Calculated properties

the Si_Al substitutional defect at the (112) symmetric [1-10]-tilt grain boundary in θ-CuAl2 (solute concentration at the boundary of 1 atom/0.83 nm²) was studied in r²SCAN (remark: not checked against measurements), where its segregation energy from a substitutional site in bulk CuAl2 (negative if bound) (most stable site) equals -0.07 eV.